First-principles data

crystal, space group, system, functional, remark, result
B20 NiSi, P2_13, (001)-plane biaxial strain: -2%, DFT (r2SCAN), -, lowest ω_opt(Γ) (< 0 if imaginary) 97.01 cm-1
Ag3AsSe4, P-43m, -, PET-OMAD-S (machine-learned potential), -, vL (polycrystal) 3.421 km s⁻¹; transverse acoustic velocity vT in polycrystalline form 1.350 km s⁻¹; θD from elastic constants 155.2 K
ordered CsAlSe1.5S0.5, Pm, -, DFT (r2SCAN), -, electron band mass 0.35 m₀
CrB2, R-3m, -, rSCAN, -, electronic DOS in a window of about ±0.2 eV centered on the Fermi energy 0.375 states/eV per atom
ordered WOI2.5Br1.5, P1, -, r2SCAN+rVV10, doubtful, hole effective mass (harmonic mean over directions) 0.780 m₀
V2Al3, C2/m, [001] axis strained uniaxially by -1%, DFT (PBEsol), -, volume 14 Å³/atom
La2Fe2Al2C, C2/m, +1.6% biaxial strain in the (001) plane, HSE12s, -, electronic DOS in a window of about ±0.2 eV centered on the Fermi energy 0.295 states/eV per atom; ΔE vs. the undeformed cell 4.963 meV/atom; direction-averaged in-plane stress σip (positive for tension) 2.522 GPa
ScAlN2, P4/nmm, -, DFT (PBEsol), -, lowest ω_opt(Γ) (< 0 if imaginary) 169.2 cm-1
LiNa2CuO2, I4/mmm, -, r2SCANh, -, theoretical electronic band gap 3.0 eV
Zn5STe4, I-4, -, hybrid DFT (HSE06), -, second-order elastic constant C13 40.42 GPa; second-order elastic constant C33 74.18 GPa; second-order elastic constant C44 34.44 GPa; Voigt-Reuss-Hill Poisson ratio ν_VRH 0.285; vL (polycrystal) 4.015 km s⁻¹; transverse acoustic velocity vT in polycrystalline form 2.201 km s⁻¹
Mg2BN2Br, C2/c, -, DFT (LDA), -, direction-averaged optical dielectric constant 3.765; long-wavelength index of refraction (isotropic average) 1.940
H4SnP2F2, C2/m, (001)-plane biaxial strain: -2%, HSE06+D3(BJ), -, theoretical smallest direct gap 2.530 eV; ΔE vs. the undeformed cell 2.527 meV/atom; direction-averaged in-plane stress σip (positive for tension) -1.481 GPa